crystal & space group & case & functional & remark & result \\
\hline
KFeTa$_2$O$_6$ & Fm-3m, no. 225 & - & MS2 & not the ground state; doubtful & density of states N(E) averaged over approximately E$_F$ ± 0.2 eV 0.494 states/eV per atom \\
Zn$_2$OCl$_2$ & Fddd, no. 70 & - & r2SCAN0 & - & theoretical bandgap 5.01 eV \\
NbSi$_5$CGe$_5$ & P3m1, no. 156 & - & GGA-PBEsol & - & ΔH$_f$ 0.38 eV/atom \\
V$_3$NbW$_2$Ag$_2$ & Pmm2, no. 25 & at 3 GPa & HSE12 & - & density of states N(E) averaged over approximately E$_F$ ± 0.2 eV 0.652 states/eV per atom \\
RhSbS & Pmn2$_1$, no. 31 & -1.5% uniaxial strain along [100] & r²SCAN & - & volume 19.1 Å³/atom \\
C$_{32}$H$_{30}$O$_8$S$_2$ & P-1, no. 2 & at 1 GPa & HSE06+D3(BJ) & doubtful: the cell isn't fully relaxed & average electron effective mass 3.79 m0 \\
Pd3Pt3Si8 & P2/m & - & PET-OMat-S (machine-learned potential) & - & ΔH$_f$ -0.43 eV/atom \\
DyCuPb & P4$_2$/mmc, no. 131 & - & PET-OMat-S (machine-learned potential) & - & configurational energy (F-43m ordering taken as zero) 311.8 meV/atom \\